Calculated properties

transition-state theory with Eckart tunneling on ωB97M-V//ωB97X-D3(BJ) predicts that the gas-phase protolysis Ir(acac)3 + HI → Ir(acac)2I + Hacac (Hacac: acetylacetone (enol), acac: acetylacetonate) (remark: this method missed its lab check on rates) has a log10 k at 100 °C (high-pressure limit, k in cm³ molecule⁻¹ s⁻¹) of -26.3, a log10 k at 200 °C (high-pressure limit, k in cm³ molecule⁻¹ s⁻¹) of -23.5, a log10 k at 300 °C (high-pressure limit, k in cm³ molecule⁻¹ s⁻¹) of -21.7 and a log10 k at 400 °C (high-pressure limit, k in cm³ molecule⁻¹ s⁻¹) of -20.4.
r2SCAN+rVV10 predicts that a neutral In atom on Si's site in H-terminated Si(001)-(2×1) under −1.5% biaxial strain (periodic cell with a 2.29 nm² cross section) (remark: its k-points omit Γ, so the gap may be too wide) has a highest occupied state of the slab with In in the topmost atomic layer, with respect to vacuum of -5.06 eV, a LUMO of the slab with In in the top atomic layer vs. vacuum of -4.78 eV, an E_HOMO − E_vac of the slab with In in the second atomic layer of -4.97 eV and an E_LUMO − E_vac of the slab with In in atomic layer 2 of -4.84 eV.